Calculated properties

Formula  Symmetry  Method  Result
Na5H7S4O18  P-1  r2SCAN meta-GGA  hole mass (along a) 4.2 m_e
ZnMg2SrF8  Cmmm  r2SCAN meta-GGA  hole mass (along c) 4.2 m_e; hole mass (along a) 4.3 m_e; hole mass (along b) 36 m_e
NaAcTe2  R-3m  r2SCAN+rVV10  hole mass (in the ab plane) 1.9 m_e; hole mass (along c) 0.48 m_e
C11H19N3O6  P-1  r2SCAN+rVV10  hole mass (at 28° from [10−1]) 15 m_e; hole mass (at 11° from [1−11]) 32 m_e
IrBaRb2O5  Immm  r2SCAN meta-GGA  hole mass (along b) 2.2 m_e; hole mass (along a) 5.3 m_e
CrYGeO5  Pbam  r2SCAN+U  hole mass (along c) 8.3 m_e; hole mass (along b) 8.8 m_e; hole mass (along a) 17 m_e
VRh3Na4S8  R-3m  r2SCAN meta-GGA  hole mass (in the ab plane) 3.5 m_e
FeSrO2I  C2/m  r2SCAN+U  hole mass (along b) 0.34 m_e; hole mass (along a) 11 m_e
Ag2RbSbSe4  I-42m  r2SCAN+rVV10  hole mass (in the ab plane) 0.41 m_e; hole mass (along c) 0.87 m_e
Fe2Rb3I8  P1  r2SCAN+U+rVV10  hole mass (along b) 5.9 m_e; hole mass (at 11° from the normal to the bc plane) 38 m_e
Sn2PaLi3S6  C2/m  r2SCAN meta-GGA  hole mass (at 7° from a) 0.27 m_e; hole mass (along b) 0.69 m_e; hole mass (at 7° from the normal to the ab plane) 2.3 m_e
C18H8Cl4O2  C2/c  r2SCAN+rVV10  hole mass (at 13° from a) 1.9 m_e; hole mass (along b) 6.4 m_e; hole mass (at 13° from the normal to the ab plane) 7.6 m_e
DyNd2Na3Te6  C2/m  r2SCAN+rVV10  hole mass (along a) 0.43 m_e; hole mass (along b) 0.43 m_e; hole mass (normal to the ab plane) 1.8 m_e
Ta4Mn11O21  P-3c1  r2SCAN+U  hole mass (in the ab plane) 3.3 m_e
C12H11NO4  P-1  r2SCAN+rVV10  hole mass (at 7° from a) 7.3 m_e; hole mass (at 7° from the normal to the ab plane) 44 m_e
KAcSeS  R3m  r2SCAN+rVV10  hole mass (in the ab plane) 1.4 m_e; hole mass (along c) 3.7 m_e
LaBeThN3  P21/m  r2SCAN meta-GGA  hole mass (at 6° from the normal to the ab plane) 0.70 m_e; hole mass (along b) 0.88 m_e; hole mass (at 6° from a) 1.6 m_e
Sr2ZrVO6  P21/c  r2SCAN+U  hole mass (at 2° from the normal to the ab plane) 3.5 m_e; hole mass (along b) 8.5 m_e; hole mass (at 2° from a) 11 m_e
HoLi2CsI6  R-3  r2SCAN+rVV10  hole mass (in the ab plane) 1.2 m_e
IrS2O8  C2/m  r2SCAN+rVV10  hole mass (at 10° from c) 1.4 m_e; hole mass (at 10° from the normal to the bc plane) 4.2 m_e; hole mass (along b) 9.5 m_e
RhFr3Cl6  C2/m  r2SCAN+rVV10  hole mass (along b) 11 m_e; hole mass (at 2° from a) 16 m_e; hole mass (at 2° from the normal to the ab plane) 40 m_e
AsHS2  Pna21  r2SCAN+rVV10  hole mass (along c) 1.5 m_e; hole mass (along b) 2.2 m_e; hole mass (along a) 7.2 m_e
LiGaI4  P21/c  r2SCAN+rVV10  hole mass (along b) 1.7 m_e; hole mass (at 14° from the normal to the bc plane) 3.8 m_e; hole mass (at 14° from c) 6.0 m_e
BaNb2N4  Cc  r2SCAN meta-GGA  hole mass (along c) 1.9 m_e; hole mass (normal to the bc plane) 5.8 m_e; hole mass (along b) 6.5 m_e
Mo2FeCsO8  P-3  r2SCAN+U  hole mass (in the ab plane) 5.9 m_e
TaTiSbO6  P-1  r2SCAN meta-GGA  hole mass (at 15° from [111]) 0.53 m_e; hole mass (at 14° from [1−11]) 3.3 m_e; hole mass (at 10° from a) 7.6 m_e
Mg2Al3CrS8  R-3m  r2SCAN meta-GGA  hole mass (in the ab plane) 1.5 m_e; hole mass (along c) 1.8 m_e
LiAlAs2O7  C2  r2SCAN meta-GGA  hole mass (along b) 1.7 m_e; hole mass (at 4° from c) 5.4 m_e; hole mass (at 4° from the normal to the bc plane) 6.7 m_e
C10H26Cl2MgN6O8  P-1  r2SCAN+rVV10  hole mass (at 2° from [110]) 3.0 m_e; hole mass (at 2° from [1−10]) 7.7 m_e
RbNa2Tl3Cl6  C2/m  r2SCAN+rVV10  hole mass (at 20° from [10−1]) 1.5 m_e; hole mass (along b) 2.5 m_e; hole mass (at 21° from [101]) 4.1 m_e
K3ErSb2O6  P-3m1  r2SCAN meta-GGA  hole mass (in the ab plane) 1.2 m_e; hole mass (along c) 1.5 m_e
K2TeO2F4  I4/m  r2SCAN meta-GGA  hole mass (in the ab plane) 8.2 m_e